DFT results

| Crystal | Space group | Case | Method | Result |
|---|---|---|---|---|
| CrTe$_{3}$Se$_{8}$ | #164 | - | TM | density of states N(E) averaged over approximately E$_{F}$ ± 0.4 eV 0.377 states/eV per atom; electron spin polarization in an energy window around E$_{F}$ 42.19 %; maximum site-projected spin moment 2.719 Bohr magnetons |
| Os$_{3}$WP$_{6}$Sb$_{2}$ | #8 | lattice fixed to that of WMo$_{3}$P$_{6}$Sb$_{2}$ | hybrid DFT (HSE06) | density of states N(E) averaged over approximately E$_{F}$ ± 0.4 eV 0.257 states/eV per atom |
| Sc$_{4}$AsTeSe$_{3}$ | #1 | ordered variant in Cm | hybrid DFT (HSE06) | density of states N(E) averaged over approximately E$_{F}$ ± 0.4 eV 0.282 states/eV per atom |
| InB$_{7}$P$_{6}$As$_{2}$ | #156 | -1.6% (0001) biaxial strain | PBEsol+D3(BJ) | density of states N(E) averaged over approximately E$_{F}$ ± 0.4 eV 0.106 states/eV per atom |